* Ru2CuNi (space group #25): MACE-MPA-0 (machine-learned potential) polycrystalline shear modulus in the Voigt-Reuss-Hill approximation 97.20 GPa, modulus of elasticity (Hill average) 253.0 GPa, Voigt-Reuss-Hill Poisson ratio ν_VRH 0.301, longitudinal sound velocity v_l (polycrystalline) 5.702 km s⁻¹, transverse acoustic velocity v_T in polycrystalline form 3.041 km s⁻¹, θ_D from elastic constants 432.2 K
* BaZnInSn (space group R3m): PET-OMat-S (machine-learned potential) polycrystalline shear modulus in the Voigt-Reuss-Hill approximation 15.94 GPa, modulus of elasticity (Hill average) 40.88 GPa, c11 56.41 GPa, c12 22.39 GPa, c13 20.10 GPa, c33 45.92 GPa
* BeCdPb2P4 (space group #82): DFT (PBEsol) polycrystalline shear modulus in the Voigt-Reuss-Hill approximation 31.55 GPa, modulus of elasticity (Hill average) 81.11 GPa, c11 88.82 GPa, c12 49.64 GPa, c13 48.82 GPa, c33 95.23 GPa
* InHgF3 (space group #221): vdW-DF-cx polycrystalline shear modulus in the Voigt-Reuss-Hill approximation 15.31 GPa, modulus of elasticity (Hill average) 43.08 GPa, c11 131.9 GPa, c12 49.69 GPa, c44 6.75 GPa
* W2IrRh (space group #123): PET-OMat-S (machine-learned potential) polycrystalline shear modulus in the Voigt-Reuss-Hill approximation 163.5 GPa, modulus of elasticity (Hill average) 416.5 GPa, c11 616.1 GPa, c12 95.51 GPa, c13 207.2 GPa, c33 509.1 GPa
* In2AlGaSbAs3 (space group #8): SevenNet-0+D3(BJ) (machine-learned potential) polycrystalline shear modulus in the Voigt-Reuss-Hill approximation 19.36 GPa, modulus of elasticity (Hill average) 51.92 GPa, Voigt-Reuss-Hill Poisson ratio ν_VRH 0.341, empirically predicted hardness H_V 2.924 GPa, longitudinal sound velocity v_l (polycrystalline) 3.938 km s⁻¹, transverse acoustic velocity v_T in polycrystalline form 1.935 km s⁻¹
* InAl4P3N2 (space group #160): PET-OMAD-S (machine-learned potential) polycrystalline shear modulus in the Voigt-Reuss-Hill approximation 41.41 GPa, modulus of elasticity (Hill average) 108.9 GPa, c11 142.8 GPa, c12 64.77 GPa, c13 64.52 GPa, c33 228.6 GPa
* Ag2HgSiTe4 (space group #121): DFT-LDA polycrystalline shear modulus in the Voigt-Reuss-Hill approximation 15.59 GPa, modulus of elasticity (Hill average) 42.56 GPa, c11 65.66 GPa, c12 44.89 GPa, c13 47.15 GPa, c33 64.56 GPa